tetragonal Ni4Zn8Zr in I4/mmm
functional: r²SCAN
mean atoms-in-molecules (AIM) charge on Zr: 1.59 e
mean atoms-in-molecules (AIM) charge on Ni: -0.43 e
mean atoms-in-molecules (AIM) charge on Zn: 0.02 e

monoclinic CsRbSe3Sn in C2/m
functional: r²SCAN+rVV10
cesium electric field gradient (Vzz): 5.69 ×10²¹ V/m²
EFG asymmetry (Cs): 0.09
absolute value of the nuclear quadrupole coupling constant of cesium: 0.472 MHz
max. NQR freq. (Cs): 0.101 MHz
rubidium electric field gradient (Vzz): 1.58 ×10²¹ V/m²
EFG asymmetry (Rb): 0.85

monoclinic BaF7W in P21/m
functional: r²SCAN+U
magnetic moment on the tungsten atom: 0.46 μ_B

monoclinic BaNaO3Tl in C2/c
functional: r²SCAN
ΔE(VB1–VB2): 0.14 eV

monoclinic GaLa3P in C2/m
functional: r²SCAN+rVV10
gallium electric field gradient (Vzz): 2.68 ×10²¹ V/m²
EFG asymmetry (Ga): 0.45
absolute value of the nuclear quadrupole coupling constant of gallium: 11.1 MHz
max. NQR freq. (Ga): 5.72 MHz
phosphorus electric field gradient (Vzz): 0.72 ×10²¹ V/m²
EFG asymmetry (P): 0.38

orthorhombic CoZr3 in Cmcm
functional: r²SCAN
C44: 43.9 GPa
C55: 44.0 GPa
C66: 38.6 GPa

triclinic C20H11Cl2F3N4 in P-1
functional: r²SCAN+rVV10
closest C–H contact distance: 1.08 angstrom
closest C–N contact distance: 1.16 angstrom
closest C–F contact distance: 1.34 angstrom
shortest N–N distance: 1.34 angstrom
shortest C–C distance: 1.35 angstrom
closest C–Cl contact distance: 1.72 angstrom

tetragonal Ir4Mg3V in P4/mmm
functional: r²SCAN
mean Mg Bader volume: 4.7 Å^3
mean V Bader volume: 8.6 Å^3
mean Ir Bader volume: 23.2 Å^3